When tetragonal Bi₂IrZr₄ (I4/mcm) is calculated with r2SCAN meta-GGA, the plasma frequency is 2.02 eV, the rms Fermi velocity is 3.11 ×10⁵ m/s, the resistivity times mean free path is 39.2 ×10⁻¹⁶ Ω m², the lowest plasma frequency is 1.43 eV, the highest plasma frequency is 2.86 eV and the resistivity times mean free path along best axis is 18.0 ×10⁻¹⁶ Ω m².

When cubic IrNaK₂O₆ (Fm-3m) is calculated with HSE06 hybrid DFT, the computed least direct gap is 1.27 eV, the computed band gap with spin-orbit coupling is 1.20 eV and the computed least direct gap with spin-orbit coupling is 1.23 eV.

We ran r2SCAN meta-GGA on monoclinic TiCrNaS₄ (Cm) and found that its net magnetic moment is 0.00 μB per atom.

We ran r2SCAN meta-GGA on monoclinic Ti₃RhSr₄O₁₂ (C2/m) and found that its states at the Fermi level per eV per atom of its element (Sr 4d) is 0.033, its states at the Fermi level per eV per atom of its element (Rh 4d) is 2.74, its states at the Fermi level per eV per atom of its element (Ti 3d) is 0.057 and its states at the Fermi level per eV per atom of its element (O 2p) is 0.19.

We ran r2SCAN+rVV10 on Ba3Ag4As4 (Immm) and found that its interband ε2 (3 eV) is 15 and its interband ε2 (5 eV) is 6.6.

When tetragonal IrNi₃Sc₂Ge₄ (P-4m2) is calculated with r2SCAN meta-GGA, the states at Fermi level with spin-orbit coupling is 0.42 per eV per atom.

When cubic NiCoTiHf (F-43m) is calculated with r2SCAN meta-GGA, the interband ε2 (3 eV) is 15 and the interband ε2 (5 eV) is 14.

When cubic CeLiFr₂I₆ (Fm-3m) is calculated with r2SCAN+U, the mean Bader basin volume (Fr) is 49.1 Å³, the mean Bader basin volume (Li) is 4.3 Å³, the mean Bader basin volume (Ce) is 22.0 Å³ and the mean Bader basin volume (I) is 55.1 Å³.

When tetragonal Ag₄Sc₃La (P4/mmm) is calculated with r2SCAN meta-GGA, the nearest neighbours (Sc–Ag) is 2.93 Å and the nearest neighbours (La–Ag) is 3.18 Å.

When monoclinic Nb₂CoSr₃O₉ (C2/m) is calculated with r2SCAN+U, the mean Bader basin volume (Sr) is 16.4 Å³, the mean Bader basin volume (Co) is 8.4 Å³, the mean Bader basin volume (Nb) is 8.7 Å³ and the mean Bader basin volume (O) is 13.2 Å³.

When tetragonal SnGa₂La (P4/mmm) is calculated with r2SCAN meta-GGA, the formation energy is -0.51 eV per atom.

When monoclinic Li₂Co(CO₃)₂·4H₂O (C2/c) is calculated with r2SCAN+U+rVV10, the mean Bader charge (Li) is 0.91 e, the mean Bader charge (Co) is 1.43 e, the mean Bader charge (H) is 0.63 e, the mean Bader charge (C) is 2.36 e and the mean Bader charge (O) is -1.30 e.

We ran r2SCAN+rVV10 shifted to the HSE06 gap on rhombohedral Pu₃NpNa₃S₈ (R-3m) and found that its refractive index at long wavelengths is 2.31, its electronic permittivity is 5.34, its refractive index at 589 nm is 2.55, its birefringence at long wavelengths is 0.320, its birefringence at 589 nm is 0.555 and its onset of direct absorption at 1 per μm is 2.21 eV.

When monoclinic Bi₂AgS₃F (P2₁/m) is calculated with r2SCAN shifted to the HSE06 gap+SOC, the refractive index at 589 nm (at 51° from a) is 3.57, the refractive index at 589 nm (along b) is 4.33 and the refractive index at 589 nm (at 35° from c) is 4.97.

When monoclinic Pt₃Pd₄Nb₄ (C2/m) is calculated with r2SCAN meta-GGA, the plasma frequency is 4.78 eV, the rms Fermi velocity is 5.03 ×10⁵ m/s, the resistivity times mean free path is 11.4 ×10⁻¹⁶ Ω m², the lowest plasma frequency is 2.12 eV, the highest plasma frequency is 6.90 eV and the resistivity times mean free path along best axis is 5.70 ×10⁻¹⁶ Ω m².

When orthorhombic PdYGe₃ (Cmmm) is calculated with r2SCAN meta-GGA, the states at the Fermi level is 0.24 per eV per atom.

When triclinic C₁₁H₁₁NO₆ (P-1) is calculated with r2SCAN+rVV10, the formation energy is -0.38 eV per atom.

We ran r2SCAN meta-GGA on tetragonal Sc₆C₂Sb₃ (I4/mmm) and found that its computed band gap with spin-orbit coupling is 0.00 eV.

When trigonal GaMn₈Nb₃ (P3m1) is calculated with r2SCAN meta-GGA, the states at the Fermi level per eV per atom of its element (Nb 4d) is 0.94, the states at the Fermi level per eV per atom of its element (Mn 3d) is 0.62, the states at the Fermi level per eV per atom of its element (Ga 4s) is 0.022 and the states at the Fermi level per eV per atom of its element (Ga 4p) is 0.18.

When monoclinic InNaCs₂Br₄ (P2/m) is calculated with r2SCAN+rVV10, the electron mass (along b) is 0.49 m_e, the electron mass (at 8° from the normal to the bc plane) is 0.66 m_e and the electron mass (at 8° from c) is 1.1 m_e.

When tetragonal Mn₅P₄ (I4/m) is calculated with r2SCAN meta-GGA, the resistivity times mean free path along worst axis is 50.8 ×10⁻¹⁶ Ω m².

When tetragonal Sn₂ZnRh₂ (P4/mbm) is calculated with r2SCAN meta-GGA (remark: metallic, and in good metals electrons carry most of the heat), the bulk over shear modulus is 3.38, the longitudinal sound speed is 4.55 km/s, the transverse sound speed is 2.09 km/s, the mean sound speed is 2.36 km/s, the Debye temperature is 271 K and the minimum lattice thermal conductivity is 0.72 W/(m K).

When FeRuSi2 (Pmma) is calculated with r2SCAN meta-GGA, the states at the Fermi level per eV per atom of its element (Fe 3d) is 0.22, the states at the Fermi level per eV per atom of its element (Ru 4d) is 0.069 and the states at the Fermi level per eV per atom of its element (Si 3p) is 0.030.

We ran r2SCAN meta-GGA on hexagonal Ga₆La₂Ca (P6/mmm) and found that its shear modulus is 50.8 GPa, its Young's modulus is 121 GPa, its Poisson ratio is 0.19, its density is 5.75 g/cm³, its hydrostatic bulk modulus is 64.6 GPa and its universal anisotropy index is 0.12.